Simulation summary

Within ωB97M-V//ωB97X-D3(BJ), the gas-phase dissociative electron attachment e⁻ + SnH3(SiMe3) → SnH3 + SiMe3⁻ (remark: not checked against measurements) is found to have a thermochemical threshold energy at 0 K of 2.06 eV. An O atom (bonded to 1 In, 1 Ga and 1 Zn; 2.79 Å from the defect) at an O vacancy holding one H (charge +1; as H on metal; the missing O was bonded to 1 In, 1 Ga and 2 Zn; nearest metals Ga at 1.9 Å, Zn at 2.1 Å, Zn at 2.5 Å, In at 2.6 Å and Ga at 3.5 Å) in InGaZnO4 (amorphous, quench rate = 3 K/ps) was studied in LAK on r2SCAN geometries (remark: such values missed their lab check; a learned potential made the glass), where its quadrupole coupling C_Q of ¹⁷O equals 4.92 MHz. Within hybrid DFT (HSE06), C on O's site in beta-Ga2O3 (C2/m) (on the 4i site with 3 Ga neighbours at a mean 1.87 Å) is found to have a distance from the C atom to its nearest neighbour, O (charge +4) of 1.24 Å, a displacement of the C atom from the lattice site (charge +4) of 1.61 Å, a distance from the C atom to its nearest neighbour, O (charge +2) of 1.25 Å, a displacement of the C atom from the lattice site (charge +2) of 1.05 Å, a distance from the C atom to its nearest neighbour, O (charge 0) of 1.57 Å and a displacement of the C atom from the lattice site (charge 0) of 0.61 Å. rocksalt TaC (#225) (r2SCAN-relaxed structure) was studied in r2SCAN + spin-orbit coupling, where its product ρλ of resistivity and mean free path (constant mean free path) equals 7.01 ×10⁻¹⁶ Ω m². Within r2SCAN+rVV10, the reaction [I]* + Hf(NMe2)4 → NMe2* + [I]Hf(NMe2)3 (Hf(NMe2)4 = tetrakis(dimethylamido)hafnium) at a full inhibitor layer of iodoethane (bound by EtI → C2H5* + I*; 1.7 per nm²) on amorphous HfO2 with 6.7 OH per nm² (1.19 nm² cell) (remark: not checked against measurements; crowded by its periodic images; from a constrained structure, not a true saddle; one patch of a glass that a learned potential made; the constraint may raise the top) is found to have an activation barrier (from the adsorbed state) of 0.47 eV. Within transition-state theory on optB88-vdW//r2SCAN+rVV10, the reaction Ge2H6 → GeH2(GeH3)* + H* (opening one of the surface's Si-O bonds) on dried amorphous SiO2, with strained, exposed Si and 1.4 free OH per nm² (1.45 nm² cell, gas at 10 Pa) (remark: r2SCAN+rVV10 missed its lab check on sticking probabilities; one patch of a glass that a learned potential made; the product can fall back, so it assumes a further step that takes 1 s; the slab has a lower form) is found to have a log10 of the net rate per site in s⁻¹, ignoring competing reactions (150 °C) of -1.1, a log10 of the net rate per site in s⁻¹, ignoring competing reactions (250 °C) of -2.9, a log10 of the net rate per site in s⁻¹, ignoring competing reactions (350 °C) of -4.5 and a log10 of the net rate per site in s⁻¹, ignoring competing reactions (450 °C) of -5.6. A Ti atom (bonded to 6 N at 2.11 to 2.16 Å; 2.3 Å into the electrode from the electrode's outer plane that the polarization points towards) in a stack of orthorhombic Hf0.5Zr0.5O2 between TiN(111) electrodes with 5.6 more O per nm² was studied in LAK ΔSCF on r2SCAN geometries (remark: atoms' shifts narrowly missed their lab check; one small model of the interface; the oxide has a head-to-head domain wall), where its core-level Ti 2p3/2 binding energy (from the Fermi level, calibrated to one measured line) equals 455.01 eV and its core-level Ti 2p binding-energy shift (relative to the mean line inside the electrode) equals -0.01 eV. a single In impurity atom in glassy SiO2 with 1 OH group to 6 Si (in charge state +1, EF = (E_VBM + E_CBM)/2, averaged over the most favourable site per cell) was studied in r2SCAN+rVV10 on r2SCAN geometries (remark: not checked against measurements; the glass is a bond-switching model), where its solution energy (against bulk In) equals -0.05 eV and its solution energy (against a free In atom) equals -2.69 eV. Within ωB97M-V//ωB97X-D3(BJ), gas-phase fragmentation of the LiCl⁻ anion to Li⁻ and atomic Cl (remark: not checked against measurements) is found to have a dissociation energy at 0 K of 4.80 eV. CCHCHCC adsorbed on Al/Sc-terminated Al3Sc(111) was studied in rev-vdW-DF2, where its net Bader charge on the adsorbate equals -2.91 e, its work function change on adsorption (one adsorbate per 1.16 nm²) equals -0.21 eV and its highest harmonic wavenumber of the adsorbate equals 3085 cm-1. Within scalar-relativistic PBE0, a free pair of neutral scandium and rhenium atoms (lowest-energy state found, zero impact parameter, as a function of c.m. collision energy) (remark: not checked against measurements; lacks spin-orbit coupling, which matters here) is found to have a distance of closest approach (at 1 eV) of 1.707 Å, a distance of closest approach (at 3 eV) of 1.618 Å, a distance of closest approach (at 10 eV) of 1.466 Å, a distance of closest approach (at 30 eV) of 1.284 Å and a distance of closest approach (at 100 eV) of 1.053 Å. the gas-phase silylation SiHCl3 + Si2H6 → SiH3SiHCl2 + SiH3Cl was studied in PBE0-D3(BJ)//ωB97X-D3(BJ) (remark: not checked against measurements), where its activation enthalpy at 298 K (from separated reactants, singlet path) equals 219.9 kJ/mol. the gas-phase dissociation TiCl4(PMe3) → TiCl4 + PMe3 was studied in PBE0-D3(BJ)//ωB97X-D3(BJ) (remark: not checked against measurements), where its bond dissociation energy at 0 K equals 0.95 eV. Within hybrid DFT (HSE06), the gold adatom defect on an unsupported β-phase antimonene monolayer (remark: such sites, shapes and spins missed their lab check) is found to have a net spin moment (charge +1) of 0.0 μB, a distance from the Au atom to its nearest neighbour, Sb (charge +1) of 2.76 Å, a height of the Au atom above the sheet's outer atomic plane (charge +1) of 1.30 Å, a Bader charge of the Au atom (charge +1) of -0.23 e, a net spin moment (charge 0) of 1 μB and a distance from the Au atom to its nearest neighbour, Sb (charge 0) of 2.59 Å. Within ωB97M-V/SMD//B3LYP-D4, the third transition state in the aqueous cleavage of the Si-O bond of Si(OH)3-OH by H2O2 (keeping its O-O bond) (3 further explicit waters, etchant at 1 mol/L, associative path; at this point: Si-O breaks) is found to have a Si-O Wiberg bond order (bond to the leaving group) of 0.20, an intrinsic atomic orbital charge on the central Si of 1.90 e and an intrinsic atomic orbital charge on the leaving O of -0.75 e. Within rev-vdW-DF2//r2SCAN+rVV10, HfCl4 adsorbed on a full inhibitor layer of diethyl disulfide (bound by Et2S2 → 2 C2H5S*; 2.5 per nm²), less one molecule per cell, on Ru(0001) (clean surface) (1.57 nm² supercell) (remark: not checked against measurements) is found to have a molecular adsorption energy (negative if bound) of -2.64 eV.